DFT results

Crystal & Space group & Theory & Calculated VBM–CBM gap [eV] \\
\hline
ordered Ga₀.₅Al₀.₅As & No. 156 & hybrid DFT (HSE06) & 1.84 \\